DFT results

1. bare Ru(0001), reaction [C2H3O2]* + HfCpCl3 → Cl* + [C2H3O2]Hf(C5H5)Cl2* (HfCpCl3 = trichloro(cyclopentadienyl)hafnium) at a full inhibitor layer of acetic acid (bound by AcOH → C2H3O2* + ½ H2; 7.6 per nm²), 1.57 nm² cell, gas at 10 Pa: transition-state theory on optB88-vdW//r2SCAN+rVV10 (remark: not checked against measurements; a higher saddle may lie on the way; a product has no bond to the surface, and might desorb; with estimated vibrations) log10 of the net rate per site in s⁻¹ at 150 °C, ignoring competing reactions -25.3, log10 of the net rate per site in s⁻¹ at 250 °C, ignoring competing reactions -20.9, log10 of the net rate per site in s⁻¹ at 350 °C, ignoring competing reactions -17.9
2. OH-terminated amorphous HfO₂ (6.7 OH nm⁻²), reaction HfCl4 → HfCl3* + Cl* at a full inhibitor layer of trimethoxy(propyl)silane (bound by Si(nPr)(OMe)3 + H* → SiC5H13O2* + CH4O; 2.5 per nm²), less one molecule per cell,, 10 Pa gas pressure, 1.19 nm² cell: transition-state theory on r2SCAN+rVV10 (remark: not checked against measurements; from a constrained structure, not a true saddle; one patch of a glass that a learned potential made; the product can fall back, so it assumes a further step that takes 1 s; with estimated vibrations) log10 of the net rate per site in s⁻¹ at 150 °C, ignoring competing reactions -6.5, log10 of the net rate per site in s⁻¹ at 250 °C, ignoring competing reactions -5.2, log10 of the net rate per site in s⁻¹ at 350 °C, ignoring competing reactions -4.5
3. amorphous SiO2 with 4.1 OH per nm², reaction O-[C6H15Si]* + HfCp(NMe2)3 → O-Hf(C5H5)(NMe2)2* + [C6H15Si]NMe2 (HfCp(NMe2)3 = (cyclopentadienyl)tris(dimethylamido)hafnium) at a full inhibitor layer of butyl(dimethylamino)dimethylsilane (bound by SiMe2(nBu)(NMe2) + H* → SiC6H15* + C2H7N; 2.1 per nm²), 1.45 nm² cell, gas at 10 Pa: transition-state theory on HSE06-D3(BJ)//r2SCAN+rVV10 (remark: not checked against measurements; a higher saddle may lie on the way; a spectator ligand has slipped on or left its metal; from a constrained structure, not a true saddle; one patch of a glass that a learned potential made; the separated products may be too high; the slab has a lower form; with estimated vibrations) log10 of the net rate per site in s⁻¹ at 150 °C, ignoring competing reactions -33.3, log10 of the net rate per site in s⁻¹ at 250 °C, ignoring competing reactions -27.8, log10 of the net rate per site in s⁻¹ at 350 °C, ignoring competing reactions -24.0
4. amorphous Si₃N₄ film surface with NH₂ and NH site densities of 4.3 and 4.3 nm⁻², respectively, reaction N-H* + Hf(NMe2)4 → N-Hf(NMe2)3* + HNMe2 (Hf(NMe2)4 = tetrakis(dimethylamido)hafnium) at a full inhibitor layer of dichlorodimethylsilane (bound by SiMe2Cl2 + H* → SiC2H6Cl* + HCl; 2.6 per nm²), 10 Pa gas pressure, 1.16 nm² cell: transition-state theory on optB88-vdW//r2SCAN+rVV10 (remark: not checked against measurements; its edge-sharing tetrahedra may be unusually reactive; one patch of a glass that a learned potential made; the slab has a lower form; with estimated vibrations) log10 of the net rate per site in s⁻¹ at 150 °C, ignoring competing reactions -17.6, log10 of the net rate per site in s⁻¹ at 250 °C, ignoring competing reactions -15.4, log10 of the net rate per site in s⁻¹ at 350 °C, ignoring competing reactions -13.9
5. TiN (100), bare, reaction Mo(NtBu)2(NMe2)2 → Mo(NtBu)2(NMe2)* + NMe2* (Mo(NtBu)2(NMe2)2 = bis(tert-butylimido)bis(dimethylamido)molybdenum) at a full inhibitor layer of aniline (bound by aniline → C6H6N* + ½ H2; 4.5 per nm²), 10 Pa gas pressure, 1.78 nm² cell: transition-state theory on optB88-vdW//r2SCAN+rVV10 (remark: not checked against measurements; from a constrained structure, not a true saddle; its electronic state is in doubt; the final products' energy is unknown; with estimated vibrations) log10 of the net rate per site in s⁻¹ at 150 °C, ignoring competing reactions -61.9, log10 of the net rate per site in s⁻¹ at 250 °C, ignoring competing reactions -51.5, log10 of the net rate per site in s⁻¹ at 350 °C, ignoring competing reactions -44.4
6. OH-terminated amorphous Al₂O₃ (7.2 OH nm⁻²), reaction O-[C3H9Si]* + Mo(NtBu)2(NMe2)2 → O-Mo(NtBu)2(NMe2)* + [C3H9Si]NMe2 (Mo(NtBu)2(NMe2)2 = bis(tert-butylimido)bis(dimethylamido)molybdenum) at a full inhibitor layer of (dimethylamino)trimethylsilane (bound by SiMe3(NMe2) + H* → SiC3H9* + C2H7N; 2.7 per nm²), 10 Pa gas pressure, 1.11 nm² cell: transition-state theory on HSE06-D3(BJ)//r2SCAN+rVV10 (remark: not checked against measurements; crowded by its periodic images; one patch of a glass that a learned potential made; the slab has a lower form; with estimated vibrations) log10 of the net rate per site in s⁻¹ at 150 °C, ignoring competing reactions -23.7, log10 of the net rate per site in s⁻¹ at 250 °C, ignoring competing reactions -20.2, log10 of the net rate per site in s⁻¹ at 350 °C, ignoring competing reactions -17.9
7. bare Cu(111) slab, reaction Zr(NMe2)4 → Zr(NMe2)3* + NMe2* (Zr(NMe2)4 = tetrakis(dimethylamido)zirconium) at a full inhibitor layer of acetic acid (bound by AcOH → C2H3O2* + ½ H2; 6.7 per nm²), 10 Pa gas pressure, 1.48 nm² cell: transition-state theory on r2SCAN+rVV10 (remark: not checked against measurements; a surface atom is drawn up, over an unknown barrier; an unconfirmed saddle; the inhibitors move aside, over an unknown barrier; the product can fall back, so it assumes a further step that takes 1 s; with estimated vibrations) log10 of the net rate per site in s⁻¹ at 150 °C, ignoring competing reactions -22.7, log10 of the net rate per site in s⁻¹ at 250 °C, ignoring competing reactions -21.7, log10 of the net rate per site in s⁻¹ at 350 °C, ignoring competing reactions -21.0
8. clean (001) surface of C54-type TiSi₂, reaction HfCl4 → HfCl3* + Cl* at a full inhibitor layer of 3-hexyne (bound by hexyne → C6H9* + H*; 2.6 per nm²), 10 Pa gas pressure, 1.57 nm² cell: transition-state theory on rev-vdW-DF2//r2SCAN+rVV10 (remark: not checked against measurements; an unconfirmed saddle; other bonds change too; the product can fall back, so it assumes a further step that takes 1 s; the slab has a lower form; with estimated vibrations) log10 of the net rate per site in s⁻¹ at 150 °C, ignoring competing reactions -23.3, log10 of the net rate per site in s⁻¹ at 250 °C, ignoring competing reactions -21.5, log10 of the net rate per site in s⁻¹ at 350 °C, ignoring competing reactions -20.3
9. bare W(110) slab, reaction SiH(NMe2)3 → SiH(NMe2)2* + NMe2* (SiH(NMe2)3 = tris(dimethylamino)silane) at a full inhibitor layer of butanethiol (bound by BuSH → C4H9* + S* + ½ H2; 2.7 per nm²), 10 Pa gas pressure, 1.48 nm² cell: transition-state theory on optB88-vdW//r2SCAN+rVV10 (remark: not checked against measurements; an unconfirmed saddle; the inhibitors move aside, over an unknown barrier; the product can fall back, so it assumes a further step that takes 1 s; with estimated vibrations) log10 of the net rate per site in s⁻¹ at 150 °C, ignoring competing reactions -21.3, log10 of the net rate per site in s⁻¹ at 250 °C, ignoring competing reactions -20.5, log10 of the net rate per site in s⁻¹ at 350 °C, ignoring competing reactions -20.0